DFT results

Within TPSS, Mg₄HfTiO₈ (space group P222₁, No. 17) (remark: doubtful: it includes the strain energy of another functional's geometry) is found to have a formation energy from the elements of -3.03 eV per atom.